1. VMo3B4 (Cmc21, #36), Cmc21 order with 50% unlike pairs: r2SCAN+SOC (remark: doubtful: it includes the strain energy of another functional's geometry) energy relative to the Pm ordering 3.992 meV atom⁻¹
2. ordered InTe0.25S0.75 (P21, #4): B3LYP (remark: doubtful: it includes the strain energy of another functional's geometry) energy relative to the Pm ordering -5.158 meV atom⁻¹